Calculated properties

LaIrZn (#187), ε_[1-100] = +2.4%, uniaxial by SOGGA => calculated bandgap energy 0.00 eV
V4C2AsSe (#187), cell parameters taken from Ti4C2AsSe by PBEsol+SOC => DOS within ~0.2 eV of E_F 0.855 states/eV per atom